Computed values

geminal-silanol-terminated α-quartz SiO2(0001) (9.7 OH nm⁻²), etch step (*O)2Si(OH)2 + H2O(g) + H2O(g) → (*O)Si(OH)3 + *OH + H2O(g) (H2O breaking the Si-O back bond, with a second H2O as the proton's relay), simulation cell of 1.44 nm²
functional: HSE06-D3(BJ)//r²SCAN+rVV10 with a ωB97M-V cluster correction
remark: not checked against measurements; a better way to the gas may need less
desorption energy of the gaseous product: 0.59 eV

silicon (100)-(2×1) with a single chlorine on each dimer atom, etch step (*Si)GeCl3 + *Si-Cl → *Si-*Si + GeCl4(g), where the two that stay were already bonded before the step (GeCl4 leaving, with a neighbour's Cl; once the site has reacted with 2 Cl2; Ge in place of the reacting Si atom), surface area of 1.18 nm² per cell
functional: r²SCAN+rVV10
remark: this method missed its lab check on desorption; a better way to the gas may need less; includes the strain of a crowded layer
desorption energy of the gaseous product: 0.36 eV